1. aluminium nitride in P6_3mc, recoiling N atom, wurtzite structure, bonded to 4 Al, 192-atom cell at 0 K, kicked about 3° off [000-1], 3° from pointing at a bonded neighbour, on a line that passes 0.1 Å from the Al atom 1.9 Å ahead: r²SCAN molecular dynamics (remark: not checked against measurements; from the kinematics of one head-on collision with a free atom) lowest H ion impact energy that can deliver the threshold recoil for any residual damage 447 eV, lowest He ion impact energy that can deliver the threshold recoil for any residual damage 162 eV, lowest B ion impact energy that can deliver the threshold recoil for any residual damage 114 eV, lowest F ion impact energy that can deliver the threshold recoil for any residual damage 115 eV, lowest Ar ion impact energy that can deliver the threshold recoil for any residual damage 146 eV, lowest As ion impact energy that can deliver the threshold recoil for any residual damage 211 eV
2. carborundum in F-43m, recoiling C atom, bonded to 4 Si, 184-atom cell at 0 K, kicked along [0.75 0.4 1], 54° from pointing at a bonded neighbour, on a line that passes 1.0 Å from the C atom 2.9 Å ahead: r²SCAN molecular dynamics (remark: not checked against measurements; from the kinematics of one head-on collision with a free atom) lowest H ion impact energy that can deliver the threshold recoil for any residual damage 91.0 eV, lowest He ion impact energy that can deliver the threshold recoil for any residual damage 34.7 eV, lowest B ion impact energy that can deliver the threshold recoil for any residual damage 26.1 eV, lowest F ion impact energy that can deliver the threshold recoil for any residual damage 27.4 eV, lowest Ar ion impact energy that can deliver the threshold recoil for any residual damage 36.6 eV, lowest As ion impact energy that can deliver the threshold recoil for any residual damage 54.6 eV
3. trisilicon tetranitride, recoiling Si atom, β-Si3N4 structure, bonded to 4 N, 182-atom cell at 0 K, kicked about 3° off the line of one of its bonds, towards that neighbour, 3° from pointing at a bonded neighbour, 90° from the c axis, on a line that passes 0.1 Å from the N atom 1.7 Å ahead: r²SCAN molecular dynamics (remark: not checked against measurements; from the kinematics of one head-on collision with a free atom) lowest H ion impact energy that can deliver the threshold recoil for any residual damage 161 eV, lowest He ion impact energy that can deliver the threshold recoil for any residual damage 49.5 eV, lowest B ion impact energy that can deliver the threshold recoil for any residual damage 26.9 eV, lowest F ion impact energy that can deliver the threshold recoil for any residual damage 22.4 eV, lowest Ar ion impact energy that can deliver the threshold recoil for any residual damage 22.3 eV, lowest As ion impact energy that can deliver the threshold recoil for any residual damage 27.2 eV
4. elemental silicon in Fd-3m, recoiling Si atom, bonded to 4 Si, 144-atom cell at 0 K, kicked along [0.78 0.26 1], 25° from pointing at a bonded neighbour, on a line that passes 0.9 Å from the Si atom 3.7 Å ahead: r²SCAN molecular dynamics (remark: not checked against measurements; may be too low, as the damage wasn't relaxed; from the kinematics of one head-on collision with a free atom) lowest H ion impact energy that can deliver the threshold recoil for any residual damage 147 eV, lowest He ion impact energy that can deliver the threshold recoil for any residual damage 45.1 eV, lowest B ion impact energy that can deliver the threshold recoil for any residual damage 24.5 eV, lowest F ion impact energy that can deliver the threshold recoil for any residual damage 20.5 eV, lowest Ar ion impact energy that can deliver the threshold recoil for any residual damage 20.3 eV, lowest As ion impact energy that can deliver the threshold recoil for any residual damage 24.8 eV
5. HfO2, recoiling O atom, monoclinic baddeleyite structure, axes a < b < c, β = 99°, bonded to 3 Hf, 192-atom cell at 0 K, kicked about 3° off the line of one of its bonds, towards that neighbour, 3° from pointing at a bonded neighbour, 68° from the c axis, on a line that passes 0.1 Å from the Hf atom 2.0 Å ahead: r²SCAN molecular dynamics (remark: this method missed its lab check in oxides; the pseudopotentials are a few % off in the closest collision; from the kinematics of one head-on collision with a free atom) lowest H ion impact energy that can deliver the threshold recoil for any residual damage 153 eV, lowest He ion impact energy that can deliver the threshold recoil for any residual damage 53.4 eV, lowest B ion impact energy that can deliver the threshold recoil for any residual damage 35.5 eV, lowest F ion impact energy that can deliver the threshold recoil for any residual damage 34.5 eV, lowest Ar ion impact energy that can deliver the threshold recoil for any residual damage 41.9 eV, lowest As ion impact energy that can deliver the threshold recoil for any residual damage 59.0 eV
6. ordered Si0.5Ge0.5 in F-43m, recoiling Si atom, bonded to 4 Ge, 144-atom cell at 0 K, kicked along [0.27 -0.77 1], 48° from pointing at a bonded neighbour, on a line that passes 1.0 Å from the Si atom 3.8 Å ahead: r²SCAN molecular dynamics (remark: not checked against measurements; from the kinematics of one head-on collision with a free atom) lowest H ion impact energy that can deliver the threshold recoil for any residual damage 85.2 eV, lowest He ion impact energy that can deliver the threshold recoil for any residual damage 26.1 eV, lowest B ion impact energy that can deliver the threshold recoil for any residual damage 14.2 eV, lowest F ion impact energy that can deliver the threshold recoil for any residual damage 11.8 eV, lowest Ar ion impact energy that can deliver the threshold recoil for any residual damage 11.8 eV, lowest As ion impact energy that can deliver the threshold recoil for any residual damage 14.4 eV
7. carbon in Fd-3m, recoiling C atom, bonded to 4 C, 184-atom cell at 0 K, kicked along [-0.04 -0.73 1], 35° from pointing at a bonded neighbour, on a line that passes 0.4 Å from the C atom 2.5 Å ahead: r²SCAN molecular dynamics (remark: not checked against measurements; from the kinematics of one head-on collision with a free atom) lowest H ion impact energy that can deliver the threshold recoil for any residual damage 91.0 eV, lowest He ion impact energy that can deliver the threshold recoil for any residual damage 34.7 eV, lowest B ion impact energy that can deliver the threshold recoil for any residual damage 26.1 eV, lowest F ion impact energy that can deliver the threshold recoil for any residual damage 27.4 eV, lowest Ar ion impact energy that can deliver the threshold recoil for any residual damage 36.6 eV, lowest As ion impact energy that can deliver the threshold recoil for any residual damage 54.6 eV